DFT results

According to r2SCAN+rVV10, platinum at the palladium position (site 4 of 5) in FePd₁₄Ta (space group P4/mmm) (1 in 28) (remark: doubtful: it includes the strain energy of another functional's geometry) has a substitution energy of -0.25 eV. Experimentally, bulk Sc2Se3 (Fddd) has a band gap of 2.13 eV. At the sX-LDA level, a sheet of Sc2Se3 (space group R-3m) (3 layers) shows a calculated band gap of 1.96 eV. At the DFT-LDA level, P substituting for O (3-fold site) in Zr3GeO8 (space group Fmm2) (1 in 16) shows a calculated gap between filled and empty levels of 0.096 eV. According to DFT-LDA, Au₃Cu₂Mg₂ (space group I4mm) has a density of states within about 0.4 eV of the Fermi level of 0.312 states/eV per atom. According to DFT (r2SCAN), iridium at the cobalt position (8-fold site) in Al₈Co₃Cu₂ (space group Cmmm) (1 in 6) has a lattice constant a of 8.075 Å, a lattice constant b of 11.38 Å, a lattice constant c of 4.055 Å, a mean distance from the doped site to its 8 nearest neighbours of 2.515 Å and a change in volume per atom of 1.641 %. According to DFT (r2SCAN), a (11-20) slab of LaSi₂SrZn₂ (space group P-3m1) (4.2 Å film) has a work function of 3.08 eV. According to rev-vdW-DF2, Bi4Sb2Se9 (space group P-1) has a formation energy of -0.35 eV/atom. According to hybrid DFT (HSE06), F₄MgMn (space group C2/c) has a shortest distance between two atoms of 1.963 Å.